DFT results

* SnGe₆Pb in P3m1, Bi atom occupying a Ge lattice site (site 4 of 6), on 1 of 24 sublattice sites: LDA ΔE_sub 0.65 eV
* zinc-blende GaAs in F4̄3m, Pb atom occupying a Ga lattice site, on 1 of 16 sublattice sites: PBE+D3(BJ) (remark: doubtful: it includes the strain energy of another functional's geometry) ΔE_sub 1.81 eV
* TaInS₂ in P3m1, P atom occupying a S lattice site, on 1 of 18 sublattice sites: PBEsol ΔE_sub 1.53 eV
* ordered InAs₀.₅Sb₀.₅ in P3m1, Bi atom occupying a Sb lattice site (site 1 of 3), on 1 of 9 sublattice sites: PBEsol (remark: doubtful: it includes the strain energy of another functional's geometry) ΔE_sub 0.35 eV
* ordered AlP₀.₂₅Sb₀.₇₅ in Pmm2, Ge atom occupying a P lattice site, (001)-oriented, in-plane biaxial strain of +2%, 1 of 4 sites doped: PBEsol ΔE_sub 1.33 eV
* LaBN₂ in P1̄, S atom occupying a N lattice site (site 5 of 6), on 1 of 12 sublattice sites: SevenNet-l3i5+D3(BJ) (machine-learned potential) ΔE_sub 0.19 eV
* V₆FeNi in Pm3̄, Cr atom occupying a Fe lattice site, on 1 of 4 sublattice sites: SevenNet-0 (machine-learned potential) ΔE_sub 0.23 eV
* W₂SnS₆ in P3m1, Se atom occupying a S lattice site (site 3 of 6), on 1 of 24 sublattice sites: LDA (remark: doubtful: it includes the strain energy of another functional's geometry) ΔE_sub 0.75 eV
* ordered Sn₀.₅Si₀.₅O₂ in Cmmm, Zr atom occupying a Sn lattice site, in-plane biaxial strain of +2%, (001)-oriented ({001} in the tetragonal setting), 1 of 4 sites doped: r2SCAN (remark: doubtful: it includes the strain energy of another functional's geometry) ΔE_sub -4.93 eV
* TaTi3Si4 in Pmmm, W substituting for Ti (site 2 of 3), 1 in 12: PET-OMAD-S (machine-learned potential) ΔE_sub 1.18 eV
* rock-salt ScS in Fm-3m, Br substituting for S, 1 in 16: PBEsol ΔE_sub 2.02 eV
* V₆GaSi in Pm3̄, Ge atom occupying a Si lattice site, on 1 of 4 sublattice sites: PET-OMat-S (machine-learned potential) ΔE_sub 0.53 eV
* ordered Ge₁.₅Si₁.₅N₄ in Imm2, C atom occupying a N lattice site (site 4 of 4), on 1 of 16 sublattice sites: MACE-MPA-0 (machine-learned potential) ΔE_sub 2.65 eV
* Sc4InAl2GaN8 in P2/m, Zn substituting for Al, 1 in 4: PET-OMAD-S (machine-learned potential) ΔE_sub 3.06 eV
* ordered NbWS₂.₅Se₁.₅ in P3m1, I atom occupying a Se lattice site (site 2 of 3), on 1 of 9 sublattice sites: r2SCAN (remark: doubtful: it includes the strain energy of another functional's geometry) ΔE_sub 0.37 eV
* D023 HfAl₃, Mo atom occupying a Hf lattice site, on 1 of 10 sublattice sites: PBEsol (remark: doubtful: it includes the strain energy of another functional's geometry) ΔE_sub 1.09 eV
* MnS in R3̄m, N atom occupying a S lattice site, on 1 of 14 sublattice sites: PBEsol ΔE_sub 0.82 eV
* Pb₂CSe₂ in I4̄m2, As atom occupying a C lattice site, on 1 of 5 sublattice sites: SevenNet-0 (machine-learned potential) (remark: doubtful: it includes the strain energy of another functional's geometry) ΔE_sub -2.96 eV
* polar orthorhombic HfO₂ in Pca2₁, Nb atom occupying a Hf lattice site, on 1 of 8 sublattice sites: PBEsol (remark: doubtful) ΔE_sub 3.48 eV
* ordered Cs₀.₂₅Rb₀.₇₅H in Pm3̄m, Ba atom occupying a Cs lattice site, on 1 of 4 sublattice sites: LDA (remark: doubtful: it includes the strain energy of another functional's geometry) ΔE_sub -0.30 eV
* graphite (C) in P6₃/mmc, substitutional Si (site 1 of 2), on 1 of 36 sublattice sites: rev-vdW-DF2 (remark: doubtful) ΔE_sub 3.93 eV
* NbSiC₂ in P3m1, Ta atom occupying a Nb lattice site (site 2 of 2), on 1 of 8 sublattice sites: LDA (remark: doubtful: it includes the strain energy of another functional's geometry) ΔE_sub -0.29 eV
* Mg₂ZnO₃ in P2/m, Au atom occupying a Zn lattice site, on 1 of 8 sublattice sites: r2SCAN+rVV10 (remark: doubtful: it includes the strain energy of another functional's geometry) ΔE_sub 5.40 eV
* ordered W₀.₇₅Mo₀.₂₅N in P6̄m2, F atom occupying a N lattice site (next to 6 W), on 1 of 12 sublattice sites: PBE ΔE_sub 0.95 eV
* ordered Zr₀.₅Ti₀.₅O₂ in C2/m, Sb atom occupying a Ti lattice site, on 1 of 6 sublattice sites: SevenNet-0 (machine-learned potential) ΔE_sub 5.33 eV
* cubic Rb₂TeBr₆, K atom occupying a Rb lattice site, on 1 of 8 sublattice sites: AM05 ΔE_sub 0.23 eV
* alpha-GeTe in R3m, Au substituting for Ge, under -1.5% of biaxial strain in the (0001) plane, 1 in 16: PBE (remark: doubtful: it relaxed to a cell whose proportions differ from the given one's by over 8%) ΔE_sub 0.44 eV
* ordered PbSn₂S₁.₅Se₁.₅ in Pm, Cl atom occupying a Se lattice site (site 1 of 3), on 1 of 6 sublattice sites: PBEsol ΔE_sub -0.09 eV
* CdPbSTe in R3m, Bi atom occupying a Pb lattice site, on 1 of 7 sublattice sites: PBEsol (remark: doubtful) ΔE_sub 0.43 eV
* Ba₂TiNbO₆ in P4/mmm, La atom occupying a Ba lattice site, on 1 of 6 sublattice sites: PBE ΔE_sub -0.43 eV
* KAuF₄ in I4/mcm, Cl atom occupying a F lattice site, on 1 of 16 sublattice sites: PBE ΔE_sub 1.43 eV
* MoAl5 in P-1, Ge substituting for Al (next to 9 Al and 3 Mo), 1 in 30: r2SCAN ΔE_sub 1.02 eV